Computed values

At the r²SCAN level, a (001)-oriented Ni12Cu5Zn5InTe2 surface (P4/mmm, No. 123) (no spin) shows a work function of 3.72 eV.

At the r²SCAN level, a (110)-oriented Ti3IrO surface (Cmcm, No. 63) shows a work function of 3.51 eV.

According to r²SCAN, a (010)-oriented TiCuAg2 surface (Pmmn, No. 59) has a work function of 4.32 eV.

At the r²SCAN level, a (0001)-oriented BaGdO2 surface (R-3m, No. 166) shows a work function of 2.63 eV.

At the r²SCAN level, a (30-1)-oriented GaHf6N3 surface (P2_1/m, No. 11) shows a work function of 4.04 eV.

At the r²SCAN level, a (10-2)-oriented AcRhSi3 surface (C2/m, No. 12) shows a work function of 3.67 eV.

At the r²SCAN level, a (10-14)-oriented ZnAl4 surface (R-3m, No. 166) shows a work function of 4.23 eV.

According to r²SCAN, a (011)-oriented Er2Pt9Ga3 surface (C2/c, No. 15) has a work function of 4.50 eV.

According to r2SCAN+rVV10, a (01-13)-oriented Pt3Ag2Au4 surface (P-3m1, No. 164) has a work function of 5.23 eV.

According to r²SCAN, a (101)-oriented orthorhombic Fe3B surface (Pnma, No. 62) has a work function of 4.28 eV.

According to r²SCAN, a (101)-oriented CaPd2Ga2 surface (Fddd, No. 70) has a work function of 3.82 eV.

According to r²SCAN, a (110)-oriented Er4WN4 surface (P4/nmm, No. 129) has a work function of 2.84 eV.